Ca7Zr3 metallic glass by r²SCAN (remark: a learned potential made the glass; the alloy has partly unmixed) => harmonic specific heat at 100 K 0.351 kJ/(kg K), harmonic specific heat at 150 K 0.400 kJ/(kg K), harmonic specific heat at 200 K 0.421 kJ/(kg K), harmonic specific heat at 250 K 0.431 kJ/(kg K), harmonic specific heat at 300 K 0.436 kJ/(kg K), harmonic specific heat at 400 K 0.442 kJ/(kg K)
a-Sn-W-Zn-O (cation ratio Sn:W:Zn = 73:14:13) by r2SCAN+rVV10 (remark: a learned potential made the glass) => density 6.467 g/cm³, modulus of elasticity 105.045 GPa, avg. CN of cations 5.540, average bond distance 2.028 Å, ΔE_f -1.800 eV/atom